DFT results

1. Sc3Li4Si4 (Immm): PET-OMat-S (machine-learned potential) lowest optical phonon at the zone centre (negative if imaginary) 116.5 cm⁻¹
2. HfAgSi2 (No. 129): HISS lowest optical phonon at the zone centre (negative if imaginary) 64.78 cm⁻¹
3. Al4ZrHfO10 (No. 38): SevenNet-l3i5 (machine-learned potential) lowest optical phonon at the zone centre (negative if imaginary) -101.6 cm⁻¹
4. In4PAs2Sb (No. 115): MACE-MPA-0 (machine-learned potential) lowest optical phonon at the zone centre (negative if imaginary) 44.23 cm⁻¹
5. ZrCo5 (No. 216): DFT (PBEsol) lowest optical phonon at the zone centre (negative if imaginary) 119.1 cm⁻¹
6. La3Ru2Sn3 (No. 12): PET-OMat-S (machine-learned potential) lowest optical phonon at the zone centre (negative if imaginary) 49.50 cm⁻¹
7. Ga4AlBN6 (No. 146): DFT (PBEsol) lowest optical phonon at the zone centre (negative if imaginary) 160.1 cm⁻¹, mean electronic relative permittivity 5.536, long-wavelength refractive index (mean over directions) 2.353, birefringence (extraordinary less ordinary index) 0.066
8. Sr3CaSe4 (No. 221), under +2.25% shear between [110] and [001]: DFT (PBEsol) lowest optical phonon at the zone centre (negative if imaginary) 64.60 cm⁻¹, mean electronic relative permittivity 5.531, long-wavelength refractive index (mean over directions) 2.352
9. CuCd2ScTe4 (No. 121): PET-MAD-S 1.6 (machine-learned potential) lowest optical phonon at the zone centre (negative if imaginary) 39.66 cm⁻¹
10. MgHg2Se3 (No. 9): SevenNet-0 (machine-learned potential) lowest optical phonon at the zone centre (negative if imaginary) 20.88 cm⁻¹
11. Zr4Ti4Ag3Au (No. 107): SevenNet-l3i5 (machine-learned potential) lowest optical phonon at the zone centre (negative if imaginary) 37.71 cm⁻¹
12. BaLa5Te8 (No. 82): SevenNet-0 (machine-learned potential) lowest optical phonon at the zone centre (negative if imaginary) 45.99 cm⁻¹
13. C7H10NO5P (No. 2): HSE06+D3(BJ) lowest optical phonon at the zone centre (negative if imaginary) 36.90 cm⁻¹
14. COTe (No. 160), +2% uniaxial strain parallel to [11-20]: r2SCAN+D3(BJ) (remark: doubtful: the differences between the cells may be largely numerical noise or rounding) lowest optical phonon at the zone centre (negative if imaginary) 73.51 cm⁻¹
15. V6WFe (No. 38): DFT (PBEsol) lowest optical phonon at the zone centre (negative if imaginary) 164.3 cm⁻¹
16. Zr8NiPtGa2 (No. 89): MACE-MPA-0 (machine-learned potential) lowest optical phonon at the zone centre (negative if imaginary) 76.79 cm⁻¹